DFT results

When InGa2AlP4 [P-42m] is calculated with DFT-PBEsol, the mean atomic volume is 21.4 Å3/atom.